DFT results

We ran DFT-r2SCAN on the (101) surface of Zr2Ti2C3 in C2/m and found that its vacuum work function is 3.5 eV. When Os4Sc3Pa(111) in P4/mmm is calculated with DFT-r2SCAN, the vacuum work function is 3.5 eV. When ordered ScSe0.8S0.2(310) in I4/m is calculated with DFT-r2SCAN, the vacuum work function is 3.1 eV. When Pd5La(30-31) in P6/mmm is calculated with DFT-r2SCAN, the vacuum work function is 4.1 eV. When BiHg8(111) in P-1 is calculated with r²SCAN+rVV10, the vacuum work function is 4.2 eV. When the (150) surface of LaGaBiSb in C2221 is calculated with r²SCAN+rVV10, the vacuum work function is 3.8 eV. We ran DFT-r2SCAN on BiLa2O2(101) in I4/mmm and found that its vacuum work function is 3.6 eV. We ran DFT-r2SCAN on the (105) surface of Hf2Au in I4/mmm and found that its vacuum work function is 4.0 eV. When In2NiCa(130) in Cmcm (treated as non-magnetic) is calculated with DFT-r2SCAN, the vacuum work function is 3.7 eV. We ran DFT-r2SCAN on CuZr4P(102) in P4/mcc and found that its vacuum work function is 3.5 eV. We ran DFT-r2SCAN on WTiB3(131) in Cmcm and found that its vacuum work function is 4.6 eV. We ran r²SCAN+rVV10 on the (010) surface of In5Te3 in Cmcm and found that its vacuum work function is 4.5 eV. When PtScGe(201) in Pnma is calculated with r²SCAN+rVV10, the vacuum work function is 3.9 eV. We ran DFT-r2SCAN on γ-magnesium silver antimonide(210) and found that its vacuum work function is 4.2 eV. When TaHf4N5(310) in I4/m is calculated with DFT-r2SCAN, the vacuum work function is 2.3 eV. When Bi2Au2Ca3(111) in Cmmm is calculated with DFT-PBEsol, the vacuum work function is 3.5 eV. We ran DFT-PBEsol on Cu2CaSi2(102) in I4/mmm and found that its vacuum work function is 3.6 eV. When ruthenium arsenide(011) in Pnma is calculated with DFT-r2SCAN, the vacuum work function is 5.0 eV. When the (10-10) surface of D019 Ti3In in P63/mmc is calculated with DFT-r2SCAN, the vacuum work function is 4.2 eV. When V3Ti4(01-15) in R-3m is calculated with DFT-r2SCAN, the vacuum work function is 3.6 eV. We ran DFT-r2SCAN on Fe20Mn3B6(111) in Fm-3m and found that its vacuum work function is 4.2 eV. We ran DFT-r2SCAN on Cr2Hf2C3(201) in C2/m and found that its vacuum work function is 4.0 eV. We ran DFT-r2SCAN on InCo2Tb2(041) in Cmmm and found that its vacuum work function is 3.6 eV. When Ga3RhSc(101) in Pnma is calculated with DFT-r2SCAN, the vacuum work function is 4.0 eV.